Nb2PtNi in I4/mmm, neutral Nb-on-Ni antisite defect, simulation box of 36 atoms | r²SCAN | density of states within about 0.4 eV of the Fermi energy 0.736 states/eV per atom
La2IrPd in Fm-3m | GGA-PBEsol | formation enthalpy -0.64 eV atom⁻¹
Rh3Co7 in Amm2 | DFT-LDA | density of states within about 0.2 eV of the Fermi energy 1.275 states/eV per atom | spin polarization near the Fermi level -9.13 % | largest on-site spin moment 1.700 Bohr magnetons
rock-salt PbTe in Fm-3m, Zn-for-Pb substitution, 1 of 16 replaced | DFT-LDA (remark: doubtful: it includes the strain energy of another functional's geometry) | energy of substitution 1.15 eV
Au2Cu in P-62m | r2SCAN+D3(BJ) | atomic volume 15.3 Å3/atom
Sc2VPt9 in P4/mmm | GGA-PBEsol | unit-cell edge length a 3.920 Å | cell parameter along the c axis 11.80 Å
CuCdAlS3 in Cm, neutral Al-on-Cu antisite defect, 36-atom supercell, elemental reference states | HSE (remark: doubtful: it includes the strain energy of another functional's geometry) | defect formation energy 2.82 eV
Ca4YSe5 in I4/mmm, neutral Ca vacancy (site 2 of 2), simulation box of 30 atoms | GGA-PBEsol | density of states within about 0.4 eV of the Fermi energy 0.100 states/eV per atom
K4MgCdSn2 in P-6m2, (11-20) surface plane, 13.0 Å thick film | HSE12s | VBM depth below vacuum 3.05 eV
BeHgZn2S4 in R3m, (11-20) surface plane, 7.5 Å thick film | GGA-PBEsol | VBM depth below vacuum 6.00 eV
Ta4VGe3 in I4/mcm | PET-OMAD-S (machine-learned potential) | G_Hill 100.3 GPa | Hill-averaged Young's modulus 257.0 GPa | elastic stiffness coefficient c11 352.1 GPa | elastic stiffness coefficient c12 150.5 GPa | elastic stiffness coefficient c13 107.8 GPa | elastic stiffness coefficient c33 333.2 GPa
Rh4Ni in Immm, (001) surface plane, 6.6 Å thick film | r²SCAN (remark: doubtful) | net magnetic moment μ 0.94 μB/atom